DFT results

compound	case	functional	remark	result
low-cristobalite SiO2(101) with 4.9 single silanol groups per square nanometre	reaction O-H* + Mo(NtBu)2(NMe2)2 → O-Mo(NtBu)(NHtBu)(NMe2)2* (addition across a double bond), 1.63 nm² cell	HSE06-D3(BJ)//r²SCAN+rVV10	not checked against measurements	E_ads before reaction (negative = bound) -1.22 eV; energy change on going from the separated reactants to the product -1.30 eV; energy of the product at the best site found, relative to the separated reactants -1.47 eV
the reactant complex of the gas-phase reaction Al(CH3CH(CH3)O)(CH3)2 + cyclo[OSiH2OSiH2] → Al(OSiH2OSiH2CH3)(CH3CH(CH3)O)(CH3)	singlet; second reactant: a molecular model of a siloxane ring of two Si; surface modeled: silica	PBE0-D3(BJ)//ωB97X-D3(BJ)	not checked against measurements	enthalpy minus the summed enthalpies of the isolated reactants, all at 298 K -77.3 kJ/mol
amorphous In-Ga oxide (In:Ga = 3:1)	O atom (bonded to 4 In; 3.26 Å from the defect) at an O vacancy (charge 0; the missing O was bonded to 3 In; nearest metals In at 1.7 Å, In at 2.0 Å, In at 2.1 Å, In at 3.7 Å and In at 3.7 Å)	LAK on r²SCAN geometries	such values missed their lab check; a learned potential made the glass; the structure isn't a minimum in HSE06; it may ionize in a larger cell	electric quadrupole coupling constant C_Q of the O-17 nucleus 1.78 MHz
an isolated pair of neutral Mg and Kr atoms	lowest electronic state found, relative to the separate atoms	scalar-relativistic MP2	not checked against measurements	pair potential V(r) at r = 3 Å 0.264 eV; pair potential V(r) at r = 3.25 Å 0.134 eV; pair potential V(r) at r = 3.5 Å 0.060 eV; pair potential V(r) at r = 3.75 Å 0.021 eV
grain boundary diffusion of B in bcc Mo along the Σ3(111)[1-10] symmetric tilt boundary	-	RPBE	the same calculation in r2SCAN missed its lab check	substitutional B energy relative to the most stable B site there 0.68 eV; energy of the B interstitial relative to the lowest-energy B configuration there 0.00 eV
(Mg, Nb) co-doped monoclinic ZrO2 (P21/c) with 3.12% Mg and 6.25% Nb on the cation sites	stress-free, one quasi-random Zr29Nb2MgO64 cell	r²SCAN+rVV10	-	⟨ε^S⟩, static relative permittivity 20.7; minimum principal value of the static relative permittivity tensor at fixed strain 16.6; intermediate principal static dielectric constant at constant strain 21.9; highest principal static relative permittivity at constant strain 23.5
4H-SiC(11-20) surface with all other sites capped by H	gain peak (mostly the Si-H stretch of SiH3 bonded to C; the higher in wavenumber of 2 such) in the infrared difference spectrum (after less before, reacting groups only, field normal to the surface, 20 cm-1 line width) of the step SiH4(g) → SiH3* + H* (at two bonded surface atoms (bare Si and bare C)), 1.1 nm² cell	r²SCAN+rVV10	the product may have lower forms	harmonic frequency 2275 1/cm
a 6-layer stack of MoSe2 in AbA BcB CaC AbA BcB CaC stacking	sites lettered from the bottom, anions in capitals	optB86b-vdW	not checked against measurements	difference in mean electrostatic potential at the atomic sites (layer 2 minus layer 1, counted from the bottom) -42.1 mV; difference in mean electrostatic potential at the atomic sites (layer 3 minus layer 2, counted from the bottom) -52.4 mV; difference in mean electrostatic potential at the atomic sites (layer 4 minus layer 3, counted from the bottom) -52.3 mV; difference in mean electrostatic potential at the atomic sites (layer 5 minus layer 4, counted from the bottom) -52.4 mV; difference in mean electrostatic potential at the atomic sites (layer 6 minus layer 5, counted from the bottom) -60.1 mV
SiO2 on strain-relaxed Si0.5Ge0.5(001)	O atom (bonded to 2 Si at 1.61 to 1.69 Å with an angle of 117°; 3.0 Å from the defect's centre; 0.4 Å into the amorphous SiO2 from the interface) at a Ge dangling bond (backed by two Si and one Ge) (charge -1; 1.0 Å into the Si0.5Ge0.5 from the interface) in a stack	r²SCAN ΔSCF on HSE06 geometries	atoms' shifts narrowly missed their lab check; one small model of the interface; the alloy is an ordered stand-in	O 1s core-level shift (CLS) referenced to the same atom in the defect-free cell -0.56 eV
monoclinic gallium oxide	defect pair of Ga-site Si and interstitial O, in its lowest form at each charge	r2SCAN meta-GGA	not checked against measurements	(+/-) charge transition level above the VBM 1.90 eV; rate of change with pressure of ET − EV for the (+1/-1) level -1 meV/GPa; pressure dependence of the (+1/-1) level depth below EC, d(EC − ET)/dP 46 meV/GPa
an isolated pair of neutral Al and Zn atoms	lowest electronic state found, relative to the separate atoms	scalar-relativistic ωB97M-V	not checked against measurements	pair potential V(r) at r = 1.1 Å 39.50 eV; pair potential V(r) at r = 1.2 Å 26.78 eV; pair potential V(r) at r = 1.3 Å 18.62 eV; pair potential V(r) at r = 1.4 Å 13.15 eV; pair potential V(r) at r = 1.5 Å 9.252 eV; pair potential V(r) at r = 1.6 Å 6.393 eV
the gas-phase dissociative ionization e⁻ + PH2(SMe) → PH2⁺ + SMe + 2 e⁻	-	CCSD(T)//ωB97X-D3(BJ)	not checked against measurements	thermochemical threshold Eth(0 K) 12.47 eV
low-density amorphous InGaZnO4 (4.75 g/cm³)	H atom (neighbours Ga at 1.62 Å (which has 3 O), In at 2.19 Å (3 O); nearest O at 2.70 and 2.83 Å) at an O vacancy holding one H (charge 0; as H on metal; the missing O was bonded to 1 In, 1 Ga and 1 Zn; nearest metals In at 1.8 Å, Zn at 2.0 Å, Ga at 2.3 Å, In at 3.7 Å and Zn at 4.1 Å)	HSE06 on r²SCAN geometries	a learned potential made the glass; this form is never the stable one in HSE06	l = 0 component of the spin population in the atom's PAW augmentation sphere 0.027 electrons
Ga-Zn-O in the amorphous phase (Ga:Zn at. ratio 1:1)	Ga atom (bonded to 4 O; 1.79 Å from the defect) at an O vacancy (charge +2; the missing O was bonded to 1 Ga and 2 Zn; nearest metals Ga at 1.8 Å, Zn at 2.1 Å, Zn at 2.2 Å, Ga at 3.2 Å and Zn at 3.5 Å)	r2SCAN meta-GGA	not checked against measurements; a learned potential made the glass; without the cell's charged background, about 0.2 eV higher per unit of positive charge; with the core hole its sign may differ	initial-state Ga 1s core-level binding energy shift relative to the Ga average in the defect-free film 0.40 eV; Ga 1s binding energy shift in the initial-state approximation, relative to the same atom without the defect 0.39 eV
hydroxyl-covered α-Al2O3(0001) surface bearing 15.3 bridging OH groups nm⁻²	reaction O-H* + Hf(OtBu)4 → O-Hf(OtBu)3* + tBuOH (first ligand exchange), 1.37 nm² cell	HSE06-D3(BJ)//r²SCAN+rVV10	r2SCAN+rVV10 missed its lab check on barriers	overall kinetic barrier for reaction and desorption (largest cumulative climb between any state and a later one) 0.45 eV
gaseous SnMe(OMe)	name: methoxo(methyl)tin	binary-encounter-Bethe (BEB) theory on Hartree-Fock orbitals with an ωB97M-V threshold	not checked against measurements	kiz (Maxwellian, Te = 2 eV) 5.4e-16 m³/s; kiz (Maxwellian, Te = 3 eV) 3.4e-15 m³/s; kiz (Maxwellian, Te = 5 eV) 1.9e-14 m³/s; kiz (Maxwellian, Te = 10 eV) 8.7e-14 m³/s